Simulation summary

harmonic transition-state theory on optB88-vdW//rev-vdW-DF2 gives loss of one O atom from adsorbed CO2 to the surface, forming CO* and O*, on Al-terminated Al3Ta(110) (remark: the same calculation in rev-vdW-DF2 missed its lab check on barriers; the saddle has no imaginary mode on a rigid slab; a lower minimum than the products' lies just after the saddle) a log10 of the reverse rate constant in s⁻¹ at 300 °C, per site at unit coverages of 3.3.

HSE06 gives a V_Hf center in ferroelectric orthorhombic hafnium dioxide (charge -1, spin 1/2, about C1 symmetry, nucleus: O with 4 Hf at 2.14 to 2.29 Å, 2.48 Å from the atom with the most spin) (remark: the state is in doubt; the electron may be partly the host's own) an isotropic ¹⁷O HFCC of 0.14 MHz, an anisotropic ¹⁷O hyperfine coupling constant b (A∥ = a + 2b) of -4.13 MHz, a ¹⁷O quadrupole coupling constant of -1.25 MHz, an electric field gradient asymmetry parameter of 0.61, an atomic spin population (Voronoi partitioning) of 0.021 electrons and a site-projected net spin of p character (PAW sphere) of 0.018 electrons.

LC-ωPBE-D3(BJ)/SMD//B3LYP-D4 predicts that the aqueous cleavage of the Si-Si bond of Si(OH)-Si under the dimer of a nine-atom cage cut from Si(100) and capped with H (a cluster model of silicon) by F⁻ (3 further explicit waters, etchant at 1 mol/L, associative path) (remark: this method missed its lab check; the change with temperature is unreliable) has a log10(k_Eyring/s⁻¹) per bond at 80 °C with 1 mol/L etchant of 0.1.

transition-state theory on rev-vdW-DF2//r2SCAN+rVV10 predicts that (cyclopentadienyl)tris(dimethylamido)hafnium adsorbed on a full inhibitor layer of butyl(dimethylamino)dimethylsilane (bound by SiMe2(nBu)(NMe2) → SiC8H20N* + ½ H2; 2.0 per nm²) on bare W(110) surface (A = 1.48 nm² per cell) (remark: not checked against measurements; with estimated vibrations) has an Arrhenius activation energy of molecular desorption at 250 °C of 0.72 eV, a lg(k_des/s⁻¹), molecular desorption, T = 150 °C of 10.5 and a lg(k_des/s⁻¹), molecular desorption, T = 250 °C of 12.2.

LAK on r2SCAN geometries predicts that an O atom (bonded to 2 Ga and 1 Zn; to 1 In and 2 Ga without the defect; 3.17 Å from the defect) at an O vacancy holding two H (charge 0; as two H on metals; the missing O was bonded to 2 In and 2 Zn; nearest metals In at 2.2 Å, In at 2.2 Å, Zn at 2.6 Å, Zn at 3.1 Å and In at 3.7 Å) in amorphous InGaZnO_x (In/Ga/Zn molar ratio 2/1/2) (remark: such values missed their lab check; a learned potential made the glass) has a nuclear quadrupole coupling constant C_Q of ¹⁷O of 4.04 MHz.

PBEsol + non-self-consistent spin-orbit coupling on rescaled r2SCAN geometries predicts that an unsupported Ø 1.15 nm nanowire with [100] axial orientation, made of cubic rhodium monosilicide [No. 198] (38 atoms per unit cell, composition Rh19Si19, T = 300 K, transport along the wire axis) (remark: not checked against measurements) has a G_ball of 3.71 G₀, an area-normalized ballistic conductance of 0.277 ×10¹⁵ S/m², a Sharvin conductance per unit area relative to the bulk value of 2.90 and a ratio of electrical conductivity to that of the bulk for a common constant relaxation time of 1.82.

harmonic transition-state theory on r2SCAN+rVV10//rev-vdW-DF2 gives *CCH2CHCCCH2CHC + *O → *CCHCH2CCCHCHC + *OH on Ir(111) (remark: the same calculation in rev-vdW-DF2 missed its lab check on barriers) a log10 of the forward reaction rate per site in s⁻¹ at unit coverages and 200 °C of 0.5, a log10 of the forward reaction rate per site in s⁻¹ at unit coverages and 300 °C of 2.8, a log10 of the forward reaction rate per site in s⁻¹ at unit coverages and 400 °C of 4.3 and a log10 of the reverse rate constant in s⁻¹ at 300 °C, per site at unit coverages of 2.8.

DD-r2SCAN predicts that an Au_Si center in alpha-quartz silicon dioxide [No. 154] (net magnetization 0 μB (q = -1), 1 μB (q = -2)) (remark: a lower electronic state was found; such values missed their lab check) has a Franck–Condon energy EFC in final charge state -1, from the ground-state geometry of initial charge state -2 of 2.41 eV and a Franck–Condon energy EFC in final charge state -2, from the ground-state geometry of initial charge state -1 of 2.38 eV.

a collision-limit estimate on ωB97M-V//PBE0-D3(BJ) gives the gas-phase reaction SnCl2(OiPr)2 → SnCl2(OiPr) + OiPr (remark: not checked against measurements) a log10 of an upper bound on the high-pressure rate constant in s⁻¹ at 200 °C of -13.5, a log10 of an upper bound on the high-pressure rate constant in s⁻¹ at 300 °C of -7.5 and a log10 of an upper bound on the high-pressure rate constant in s⁻¹ at 400 °C of -3.2.

B3LYP-D4/C-PCM predicts that the first transition state in the aqueous cleavage of the Si-Cl bond of SiH(SiH3)2-Cl (a cluster model of silicon after a halogen's etch) by HF (3 further explicit waters, etchant at 1 mol/L, associative path; at this point: Si-F forms and 2 H transfers) has a Si–Cl(leaving group) distance of 2.227 Å, a magnitude of the imaginary vibrational frequency of 195 1/cm, a silicon–fluorine separation along the forming bond of 2.300 Å and a ∠(forming bond, bond to LG) of 175 degrees.

binary-encounter-Bethe (BEB) theory on Hartree-Fock orbitals with an ωB97M-V threshold predicts that gaseous SiEt(OMe)3 (name: ethyltrimethoxysilane) (remark: not checked against measurements) has a total ionization cross section at an incident electron energy of 10 eV of 0.000724 Å², a total ionization cross section at an incident electron energy of 12 eV of 0.230 Å², a total ionization cross section at an incident electron energy of 15 eV of 1.54 Å², a total ionization cross section at an incident electron energy of 20 eV of 5.40 Å², a total ionization cross section at an incident electron energy of 30 eV of 12.2 Å² and a total ionization cross section at an incident electron energy of 50 eV of 18.4 Å².

harmonic transition-state theory on RPBE//rev-vdW-DF2 predicts that the reaction Ru(chd)(CO)* → Ru(chd)* + CO* on Ru(10-15) (chd: 1,3-cyclohexadiene) has a 200 °C forward rate constant, log10(k/s⁻¹) of 13.0, a 300 °C forward rate constant, log10(k/s⁻¹) of 13.1, a 400 °C forward rate constant, log10(k/s⁻¹) of 13.1 and a log10 of the reverse rate constant in s⁻¹ at 300 °C, per site at unit coverages of 11.7.

PBEsol predicts that the wurtzite polymorph of ZnO ((0001) film, biaxial in-plane strain of -1%) (remark: not checked against measurements) has an electromechanical coupling factor kt² of 5.4 %.

LAK predicts that orthorhombic zirconium digermanide [No. 63] (structure optimized with r2SCAN, axes chosen so that b > a > c) has a ballistic conductance per unit area across the (111) plane of 0.341 ×10¹⁵ S/m².

r2SCAN predicts that an O atom (bonded to 2 In and 1 Ga; 3.56 Å from the defect) at an O vacancy holding two H (charge 0; as two H on metals; the missing O was bonded to 4 In; nearest metals In at 1.9 Å, In at 2.4 Å, In at 2.6 Å, In at 3.5 Å and In at 3.6 Å) in amorphous InGaZnO_x (In/Ga/Zn molar ratio 2/1/1) (remark: not checked against measurements; a learned potential made the glass; includes a lasting rearrangement of the glass; with the core hole its sign may differ) has an initial-state O 1s core-level binding energy shift relative to the O average in the defect-free film of -0.16 eV and an initial-state contribution to the O 1s binding energy shift, referenced to the same atom with no defect present of 0.04 eV.

r2SCAN predicts that aluminum-doped 4H-SiC (P6_3mc) with [Al_Si] = 3.8×10²⁰ cm⁻³ (0.781% of that sublattice) (neutral dopant in a periodic supercell, hexagonal site with 4 C neighbors, undoped r2SCAN lattice parameters, 3m site symmetry, without SOC) (remark: not checked against measurements; another form is close in energy, and other methods may prefer it) has an energy of the lowest VBM-derived level in the doped crystal relative to the undoped VBM of -0.155 eV, a VBM spectral weight (lowest split component) of 15 %, an energy shift upon doping of the second-lowest component of the split valence band maximum of 0.058 eV and a SW of the 2nd-lowest VBM sublevel of 83 %.

HISS predicts that N on O's site in amorphous In-Zn oxide (In:Zn = 1:1) (at an O site originally bonded to In at 2.10 Å, In at 2.14 Å, In at 2.17 Å, In at 2.18 Å) (remark: a learned potential made the glass; not checked against measurements, and a related check on crystals missed; a single hole may be bound too weakly; one site in one model) has a trap depth Ec − Et (0/1+) of 0.46 eV, a trap depth Ec − Et (1-/0) of 1.30 eV, a trap level Et − Ev (0/1+) of 2.43 eV and a trap level Et − Ev (1-/0) of 1.59 eV.

LAK on r2SCAN geometries predicts that an O atom (bonded to 1 In and 3 Zn; 2.72 Å from the defect) at an O vacancy holding two H (charge 0; as two H on metals; the missing O was bonded to 1 In and 3 Zn; nearest metals Zn at 1.9 Å, Zn at 1.9 Å, In at 2.1 Å, Zn at 2.2 Å and In at 3.6 Å) in amorphous In-Ga-Zn oxide (In:Ga:Zn = 5:1:6) (remark: such values missed their lab check; a learned potential made the glass) has a nuclear quadrupole coupling constant C_Q of ¹⁷O of -3.46 MHz.

r2SCAN gives the 14 Zn atoms in amorphous In-Ga-Zn oxide (In:Ga:Zn = 3:1:1) (defect-free, quenched sample 2) (remark: not checked against measurements; a learned potential made the glass) a standard deviation of the initial-state Zn 1s core-level shift across atoms of 0.21 eV, a minimum initial-state Zn 1s binding energy shift relative to the mean of -0.42 eV and a maximum ΔEB(Zn 1s) (initial-state, relative to the atoms' mean) of 0.30 eV.

ωB97X-D3(BJ) gives gaseous Te(CF3)⁺ (triplet, cation of: (trifluoromethyl)tellurium) a charge on the Te atom from Hirshfeld population analysis (HPA) of 0.83 e, a total Hirshfeld charge of the CF₃ fragment of 0.17 e, a net Hirshfeld spin population at the Te site of 1.95 and a Hirshfeld spin density on the CF3 group of 0.05.

PBEsol ΔSCF on r2SCAN+rVV10 geometries predicts that a C atom (bonded to H and 2 C, and to Rh of the surface; one of 2 alike) of intact adsorbed pyrrole on pristine Rh(111) (surface concentration Γ = 1.01 nm⁻²) (remark: its lab check passed, but had no case like this) has a C 1s core-level binding energy (CLBE, Fermi-level reference, aligned to one measured peak) of 284.56 eV.

rev-vdW-DF2 predicts that substitutional As at the Co site 0.2 Å below the Al/Co-terminated CoAl(110) surface (relaxed As position: off-site) (remark: this method missed its lab check on pure metals) has an E_sub (As from AsH3(g) − 3/2 H2(g), Co to FM bulk Co) of -0.99 eV and an E_segr from a like site at 4.1 Å depth to this site (negative if exothermic) of -3.21 eV.

RPBE//rev-vdW-DF2 gives loss of one H atom from adsorbed CH3CHCH2 to the surface, forming CH3CHCH* and H*, on Al-terminated RuAl(100) an activation energy from the adsorbed reactant of 1.28 eV and a transition-state energy referenced to the vapor-phase reactant of 1.03 eV.

DD-PBE0 on HSE06 geometries predicts that Au on Si's site next to interstitial F in diamond cubic Si [Fd-3m] (charge 0, spin 1, about Cs symmetry) (remark: the ground state is unsure) has a summed spin population Σρ(Au) of 0.25 electrons, a summed spin population Σρ(F) of 0.02 electrons and a summed spin population Σρ(Si) of 1.73 electrons.

B2GP-PLYP-D3(BJ)//ωB97X-D3(BJ) gives the gas-phase dissociative ionization e⁻ + W(NtBu)(NMe2)2 → W(NtBu)(NMe2) + NMe2⁺ + 2 e⁻ (remark: not checked against measurements; a ground state's spin is unsure; the ion is taken intact, though it has a lower isomer) a thermochemical reaction threshold ΔE(0 K) of 13.20 eV.

r2SCAN predicts that an O atom (neighbours Ga at 1.86 Å (which has 4 O), Zn at 1.91 Å (4 O), In at 2.13 Å (3 O); 3.41 Å from the defect) at an O vacancy (charge 0; the missing O was bonded to 1 In, 1 Ga and 2 Zn; nearest metals In at 1.5 Å, Zn at 2.2 Å, Zn at 2.3 Å, Ga at 2.7 Å and Zn at 3.5 Å) in amorphous InGaZnO_x (In/Ga/Zn molar ratio 1/1/2) (remark: such values missed their lab check; a learned potential made the glass) has a nuclear quadrupole coupling constant C_Q of ¹⁷O of 4.11 MHz and a quadrupolar asymmetry parameter ηQ of 0.50.

one-shot HSE06 on r2SCAN+rVV10 orbitals and geometries gives a free-standing (110) film of 8 cation layers cut from polar orthorhombic (Pca21) Hf0.5Zr0.5O2 (polar axis c, Hf and Zr in alternate planes, with 1 HCl taken up on each face per 37 Å² cell) (remark: not checked against measurements; sensitive to the arrangement of H) an IP − IP_bare (each from the bulk valence band edge and averaged over both faces) of 1.96 eV.

RPBE on rescaled r2SCAN geometries predicts that a freestanding 0.64 nm thick membrane with (100) surface orientation, made of cubic titanium mononitride [No. 225] (3 layers of atoms, upper face decorated with ordered hydrogen adatoms at an areal density of 5.6 nm⁻²) has a DOS at EF per conductor atom of 0.355 states/(eV atom).

r2SCAN gives a vacant oxygen site near the boundary between amorphous Al2O3 and the (-201) face of β-phase Ga2O3 (1.9 Å into the amorphous Al2O3 from interface 2, at a site bonded to 3 Al, Fermi level at the VBM of β-Ga2O3, against O2 molecules) (remark: one site in one model; a lower structure may be missing; not checked against measurements) an E_form(q = +2) of -0.51 eV.

transition-state theory on rev-vdW-DF2//r2SCAN+rVV10 predicts that (benzene)(1,3-cyclohexadiene)ruthenium adsorbed on a full inhibitor layer of acetic acid (bound by AcOH + NH2* → C2H3O2* + NH3; 4.3 per nm²), less one molecule per cell, on amorphous Si3N4 with 4.3 NH2 and 4.3 NH per nm² (1.16 nm² cell, gas at 10 Pa) (remark: not checked against measurements; one patch of a glass that a learned potential made; the slab has a lower form; with estimated vibrations) has a lg θeq for molecular adsorption at 250 °C, with no reactions considered of -7.9.

HISS gives F on O's site in amorphous In-Ga-Zn oxide (In:Ga:Zn = 1:3:6) (at an O site originally bonded to Ga at 1.83 Å, Zn at 2.04 Å, In at 2.13 Å, Fermi level at the conduction band minimum, against ½F2 and ½O2) (remark: a learned potential made the glass; not checked against measurements; one site in one model) an E_form, charge state +1 of -0.29 eV and an E_form, charge state -1 of 0.16 eV.

PBE0-D3(BJ)//ωB97X-D3(BJ) predicts that the gas-phase dissociative electron attachment e⁻ + IrMeCl2 → IrCl2⁻ + CH3 (remark: not checked against measurements) has a thermochemical reaction threshold ΔE(0 K) of -0.56 eV.